* β-Si$_3$N$_4$, Si-site Ir, net spin 1 μB at charge -2 and 0 μB at charge -3, in a metastable form at charge -2: DD-r²SCAN + one-dimensional multiphonon theory with HSE06 coupling (remark: the spin is unsure; a lower electronic state was found; one vibration describes it poorly; the repulsion is overstated; depends on where the coupling is taken; such values missed their lab check badly, and real capture can be far faster) direct multiphonon electron capture cross-section at room temperature, charge state -2 1.4e-22 cm²
* 4H-SiC (P63mc), vacancy of C, on the quasi-cubic site of C, net spin 0 μB at charge +2 and 1 μB at charge +1: HISS + one-dimensional multiphonon theory with HSE06 coupling (remark: the carrier changes its orbital on the way; such values missed their lab check badly, and real capture can be far faster) direct multiphonon-emission cross section for valence-band hole capture at room temperature, q = +1 9.7e-23 cm²
* α-quartz SiO$_2$ (No. 154), Si-site Pb, net spin 1 μB at charge -1 and 0 μB at charge -2: r²SCAN + one-dimensional multiphonon theory with HSE06 coupling (remark: one vibration describes it poorly; other routes probably dominate; such values missed their lab check badly, and real capture can be far faster) direct multiphonon-emission cross section for valence-band hole capture at room temperature, q = -2 3e-23 cm²
* monoclinic HfO$_2$, N in an interstitial position, net spin 1 μB at charge 0 and 0 μB at charge -1: HISS + one-dimensional multiphonon theory with HSE06 coupling (remark: the host also self-traps holes; other routes probably dominate; near or past the s-wave limit, so it only shows fast capture; depends on where the coupling is taken; such values missed their lab check badly, and real capture can be far faster) direct multiphonon-emission cross section for valence-band hole capture at room temperature, q = -1 3.6e-18 cm²